Formula	Space group	Case	Functional	Result
ferroelectric LiNbO3	R3c	Pd on Nb's site	r2SCAN	Bader charge of the Pd atom (defect charge +2) 1.71 e; Bader charge of the Pd atom (defect charge +1) 1.68 e; Bader charge of the Pd atom (defect charge -1) 1.58 e; Bader charge of the Pd atom (defect charge -2) 1.38 e; Bader charge of the Pd atom (defect charge -3) 1.17 e; Bader charge of the Pd atom (defect charge -4) 0.91 e
Zn7MgSe8	F-43m, No. 216	Pd interstitial (Pd_i), ordered alloy	r2SCAN	Bader charge of the Pd atom (defect charge +2) 0.28 e; Bader charge of the Pd atom (defect charge +1) 0.12 e; Bader charge of the Pd atom (defect charge 0) -0.21 e